Calculations on Ba2SrTi3O9 (P3m1) with DFT (LDA) (remark: doubtful: it includes the strain energy of another functional's geometry) yield an excess enthalpy over a mechanical mixture of R3m BaTiO3 and R3m SrTiO3 of 5.317 meV/atom.